* WTaO$_4$ (space group Cm, no. 8), free-standing 2D crystal, 1 layer: r²SCAN+D3(BJ) cleaving energy 0.43 J m⁻²
* calcium monoaluminate (space group P2$_1$/m, no. 11): BLYP (remark: doubtful) m$_e$* 1.39 m_e
* Mg5Zn (space group Pmmm), Cd substituting for Zn, 1 in 12: OFR2 (remark: doubtful: it includes the strain energy of another functional's geometry) substitution energy E$_{sub}$ 0.01 eV
* YbCu2Si2 (space group I4/mmm): r²SCAN+SOC mean density of states in a window of roughly ±0.2 eV centred on E$_F$ 1.995 states/eV per atom
* ordered Sn$_{0.25}$Ge$_{0.75}$Se$_{0.875}$Te$_{0.125}$ (space group Pm, no. 6), neutral interstitial Te, 32-atom cell, from the pure elements: LDA (remark: doubtful: it includes the strain energy of another functional's geometry) energy of formation 1.08 eV
* InRuZr$_6$ (space group R$\bar{3}$, no. 148): PBEsol V/N 20.7 Å3/atom
* U2Co2Al (space group P4/mbm), Mn substituting for Co, 1 in 12: LDA (remark: doubtful: it includes the strain energy of another functional's geometry) substitution energy E$_{sub}$ 0.12 eV
* Ge$_2$MgSb$_7$Te$_{14}$ (space group P3m1, no. 156), middle pair: HSE06 (remark: doubtful: the cells may differ in a second way, such as a distortion that only some of them made, so their differences needn't come from the stated change) calculated largest spacing between adjacent energy levels near the Fermi level 0.730 eV
* chalcopyrite cadmium tin diarsenide, Bi incorporated on the As sublattice, 1 in 16: HSE06 calculated HOMO-LUMO energy gap ΔE$_{HL}$ 0.097 eV
* CaTi2WO8 (space group C2/m), (110) surface, 14.1 Å film: HSEsol+SOC calculated E$_g$^dir 3.715 eV
* BaCdOS (space group P63mc), (11-20) surface, 8.3 Å film: HSE06 calculated band gap 3.18 eV
* tantalum(III) nitride (space group P$\bar{6}$2m, no. 189), Zn incorporated on the Ta sublattice (6-fold site), 1 in 18: optPBE-vdW (remark: doubtful: it includes the strain energy of another functional's geometry) substitution energy E$_{sub}$ 3.72 eV
* Ti$_2$Zr$_2$N$_3$ (001) (space group C2/m, no. 12), 5.1 Å film: r²SCAN+SOC mean density of states in a window of roughly ±0.2 eV centred on E$_F$ 0.828 states/eV per atom
* SnYMg$_2$N (space group P4/mmm, no. 123), neutral N vacancy, 30-atom cell: r2SCAN average outward displacement of the defect's nearest neighbors 0.061 angstrom, maximum change in position of a host atom 0.070 angstrom
* Ga3N2P (space group Imm2), (100) surface, 5.1 Å film: LDA ionization potential (IP) 5.57 eV
* Al$_3$InSc$_3$N$_7$ (space group Cm, no. 8): HISS calculated largest spacing between adjacent energy levels near the Fermi level 3.232 eV, calculated HOMO-LUMO energy gap ΔE$_{HL}$ 3.232 eV
* full-Heusler SnNi$_2$Hf, Sc incorporated on the Hf sublattice, 1 in 8: r2SCAN lattice parameter a 6.227 angstrom, doped-site bond distance d$_{avg}$, averaged over the 8 nearest neighbours 2.745 angstrom, volume change per atom -0.025 %
* AlLa$_2$Si (010) (space group P2$_1$/m, no. 11), 12.2 Å film: HISS calculated band gap 0.00 eV
* Nb$_4$SbSe$_8$ (001) (space group F$\bar{4}$3m, no. 216), 15.8 Å film: HISS calculated band gap 0.00 eV
* TaZrHf$_2$S$_8$ (space group C2/m, no. 12), free-standing 2D crystal, 2 layers: rev-vdW-DF2 mean density of states in a window of roughly ±0.2 eV centred on E$_F$ 0.383 states/eV per atom
* PdCo7Si2Ge2 (space group Pm): LDA mean density of states in a window of roughly ±0.4 eV centred on E$_F$ 1.072 states/eV per atom, spin polarization ratio near the Fermi energy -14.13 %, maximum local spin moment 0.410 Bohr magnetons
* VMgO$_3$ (space group Cmcm, no. 63), In incorporated on the Mg sublattice, 1 in 6: r2SCAN total magnetization of the cell 7 Bohr magnetons, maximum local spin moment 0.938 Bohr magnetons
* SrH$_2$PbO$_2$Br$_2$ (010) (space group Cm, no. 8), 6.0 Å film: HSE06 electron affinity (EA) 1.79 eV
* KICl2 (space group P63/mmc), Ba substituting for K, 1 in 8: PET-OMAD-S (machine-learned potential) substitution energy E$_{sub}$ -2.29 eV
* Au$_2$ScLuBa$_2$Te$_6$ (space group C2/m, no. 12): r2SCAN (remark: doubtful) average high-frequency dielectric constant 9.463, directionally averaged long-wavelength refractive index 3.076
* ordered LaCuGe$_{0.5}$Sn$_{0.5}$ (11$\bar{2}$0) (space group P$\bar{6}$m2, no. 187), 6.6 Å film: r²SCAN+SOC (remark: doubtful: it includes the strain energy of another functional's geometry) surface energy σ 1.29 J m⁻²
* Al$_8$V$_4$Sc (space group I4/mmm, no. 139), neutral Sc-on-vanadium antisite, 26-atom cell, from the pure elements: r2SCAN (remark: doubtful: the cells may be in different spin or electronic states, so their differences needn't come from the stated change) energy of formation 0.51 eV
* PtBa$_3$O$_4$ (space group I4/mmm, no. 139), Li incorporated on the Pt sublattice, 1 in 4: mBEEF (remark: doubtful: it includes the strain energy of another functional's geometry) substitution energy E$_{sub}$ -0.29 eV
* CuLaS$_2$ (100) (space group Pnma, no. 62), 14.3 Å film: r²SCAN+SOC ionization potential (IP) 5.17 eV
* NbAsSe$_5$ (space group P2$_1$/m, no. 11): v2-sregTM mean density of states in a window of roughly ±0.4 eV centred on E$_F$ 0.299 states/eV per atom
* ordered Mg$_{0.4}$Cd$_{0.2}$Zn$_{0.4}$Se (space group I$\bar{4}$m2, no. 119): PBEsol lowest zone-center optical phonon frequency (negative if imaginary) 40.39 cm⁻¹
* LaNa$_2$SbTe$_4$ (space group P2/m, no. 10): PBEsol+SOC calculated band gap 0.77 eV